Calculated properties

silver tetrachloroaurate (space group C2/c) by r2SCAN+rVV10 -> vertical distance between the top and bottom atoms of a layer 3.02 angstrom, basal spacing of the crystal 5.48 angstrom, shortest interatomic distance between layers 3.41 angstrom
CdBeS$_2$ (space group I-42d), S$_\text{Cd}$ by r2SCAN with HSE06 band edges -> emission linewidth at 300 K for hole capture by the -1 charge state 0.57 eV
Li$_2$SnS$_3$ (space group C2/c), (001) surface plane, terminated by half a layer of Li, with 3 S beneath, from the bulk band edges by DFT-r2SCAN -> VBM depth below vacuum 4.7 eV
Ta$_3$B$_2$ (space group P4/mbm), dilute limit of Al doping by DFT-r2SCAN (remark: it replaces Ta) -> dissolution enthalpy under solute-saturated conditions 1.22 eV, volume difference relative to the pure host -3.1 Å³ per solute atom
alpha-Al2O3 (space group R-3c), Zn on Al's site next to a vacancy of O by DFT-r2SCAN (remark: at or just beyond a band edge in HSE06) -> (-/2-) level relative to the valence band maximum 7.37 eV
RbY(SeO$_3$)Cl$_2$ (space group P-1), (001) surface plane, Rb-terminated, with Cl, Cl, Se, O and O beneath, from the bulk band edges by DFT-r2SCAN -> VBM depth below vacuum 6.6 eV
barium indate (space group Ima2), O$_\text{i}$ by r2SCAN with HSE06 band edges (remark: further charges may be stable) -> ZPL of the conduction-band-to-defect transition (initial charge state -1) 1.18 eV, E$_{rel}$ (e⁻ capture at q = -1) 0.98 eV, average phonon energy for electron capture in charge state -1 41 meV, Huang–Rhys factor (lower bound) for electron capture in the -1 charge state 24.2, classical electron capture barrier for charge state -1 0.01 eV
tetragonal PTO (space group P4mm), Ru$_\text{i}$ by r2SCAN with HSE06 band edges (remark: further charges may be stable) -> no. of unpaired electrons for defect charge +4 4, no. of unpaired electrons for defect charge +1 1, no. of unpaired electrons for defect charge 0 0.00